DFT results

## Sr2VInAl2S8 (P-42m)
HSE06 results
formation energy: -1.49 eV per atom